Q: What does r2SCAN+rVV10 give for orthorhombic HgSeSn (Cmme)?
A: The E_f is -0.28 eV atom⁻¹.